First-principles data

compound & system & theory & remark & result \\
\hline
clean Ru(0001) & dicobalt hexacarbonyl tert-butylacetylene adsorbed on a full inhibitor layer of aniline (bound by aniline → C6H6N* + ½ H2; 1.9 per nm²), lateral cell area: 1.57 nm² & r2SCAN+rVV10 & - & shortest O–H distance between the molecule and an inhibitor (O in the molecule, H in the inhibitor) 2.38 Å; vertical distance of the precursor's Co above the undisturbed layer's highest heavy atom 3.2 Å; Bader charge of the adsorbate -0.09 e \\
bare TiN(100) & Mo(CO)6 adsorbed on a full inhibitor layer of butyltrihydroxysilane (bound by Si(nBu)(OH)3 → SiC4H11O3* + ½ H2; 5.6 per nm²), less one molecule per cell,, 1.78 nm² cell & r2SCAN+rVV10 & its electronic state is in doubt & shortest O–H distance between the molecule and an inhibitor (O in the molecule, H in the inhibitor) 2.53 Å; vertical distance of the precursor's Mo above the undisturbed layer's highest heavy atom 1.9 Å; Bader charge of the adsorbate -0.03 e \\